At the AM05 level, Li$_{8}$Ag$_{4}$BiSb$_{3}$ in P$\bar{4}$3m, #215 (remark: doubtful: it includes the strain energy of another functional's geometry) shows a mixing energy relative to Li$_{2}$AgBi and Li$_{2}$AgSb in the F$\bar{4}$3m structure of 1.571 meV/atom.